Ni4SiGeO8 (F-43m, #216)
functional: MACE-MPA-0 (machine-learned potential)
shear modulus (Hill average): 94.94 GPa
Young's modulus (Hill average): 249.1 GPa
highest zone-centre vibration of the computed cell: 781.9 cm⁻¹
energy of mixing from Ni2SiO4 and Ni2GeO4 in the Fd-3m structure: 6.630 meV/atom

TeSe (C2)
functional: DFT-LDA
shear modulus (Hill average): 23.68 GPa
Young's modulus (Hill average): 59.05 GPa
energy of mixing from Te and Se in the P3121 structure: 1.404 meV/atom
Poisson's ratio (Hill average): 0.247
longitudinal speed of sound in a polycrystal: 3.361 km/s
transverse speed of sound in a polycrystal: 1.949 km/s